r2SCAN meta-GGA run on Au2HfAl in Fm-3m, (111) surface finished: workfunction = 4.61 eV
r2SCAN meta-GGA run on tetragonal Ge2 Nd1 Ni2 in #139, (116) face, spin polarization neglected finished: workfunction = 3.87 eV
r2SCAN meta-GGA run on orthorhombic In2 Nd3 Ni2 Sn5 in #65, (110) face, spin polarization neglected finished: workfunction = 4.13 eV
r2SCAN meta-GGA run on Y5Ta2O12 in C2/m, (10-1) surface finished: workfunction = 2.75 eV
r2SCAN+rVV10 run on NaBi2Te4 in R-3m, (0001) surface finished: workfunction = 5.68 eV
DFT (PBEsol) run on tetragonal Al3 Ge1 P2 in #119, (100) face finished: workfunction = 4.67 eV
r2SCAN meta-GGA run on Sr4La3Ge13 in Cmcm, (010) surface finished: workfunction = 2.09 eV
r2SCAN meta-GGA run on orthorhombic Cu1 Dy3 Ni3 in #63, (010) face, spin polarization neglected finished: workfunction = 2.47 eV
r2SCAN meta-GGA run on rhombohedral Ga2 Li1 Rh4 Sc1 in #166, (10-10) face finished: workfunction = 3.99 eV
r2SCAN meta-GGA run on tetragonal Au1 Zr1 in #129, (110) face finished: workfunction = 4.21 eV
r2SCAN meta-GGA run on monoclinic Ni4 Pd4 W3 in #12, (31-2) face, spin polarization neglected finished: workfunction = 4.96 eV
r2SCAN meta-GGA run on hexagonal Al3 Cu2 Y1 in #191, (11-21) face finished: workfunction = 4.22 eV
r2SCAN meta-GGA run on orthorhombic B3 Co1 Ti1 in #63, (131) face, spin polarization neglected finished: workfunction = 4.80 eV
r2SCAN meta-GGA run on tetragonal Al2 Hf1 Pt5 in #139, (116) face finished: workfunction = 4.82 eV
DFT (PBEsol) run on hexagonal Ba1 Pd1 in #194, (10-12) face finished: workfunction = 2.49 eV
r2SCAN meta-GGA run on orthorhombic Ca1 Mg1 Pd1 in #62, (101) face finished: workfunction = 2.92 eV